DFT results

Task: estimate the PET-OMat-S (machine-learned potential) result for MgBe3S3Se [Pmm2].
Answer: bulk modulus 76 GPa

Q: What does GGA-PBEsol give for Ac2SeH4 [R-3m, rhombohedral] (on the lattice of Ac2SH4)?
A: The bulk modulus is 80 GPa.

Q: What does GGA-PBEsol give for CoGaGe [P4/nmm]?
A: The bulk modulus is 136 GPa.

Task: estimate the PET-OMat-S (machine-learned potential) result for Co2Pt4AuNi [P4mm].
Answer: bulk modulus 187 GPa

Task: estimate the PET-OMat-S (machine-learned potential) result for Co4CuIn3 [P4/mmm, tetragonal].
Answer: bulk modulus 122 GPa

Task: estimate the r2SCAN+D3(BJ) result for ZrSnS4 [C2/m, monoclinic].
Answer: bulk modulus 35 GPa

Task: estimate the GGA-PBEsol result for PtAgIr6 [P4/mmm, tetragonal].
Answer: bulk modulus 327 GPa

Task: estimate the PET-OMat-S (machine-learned potential) result for WInO4 [P-3m1].
Answer: bulk modulus 30 GPa